DFT results

formula  symmetry  method  result
SnVO₅P  P1̄, triclinic  hybrid DFT (HSE06)  high-frequency relative permittivity 4.19; n 2.05; double refraction 0.112; R (below Eg) 0.118; electronic polarisability 12.5 Å³ per formula unit
marcasite-type RuN₂  -  DFT (r2SCAN)  a-axis plasma energy 4.7 eV; plasma frequency along the b axis 3.9 eV; plasma energy along the c axis 3.3 eV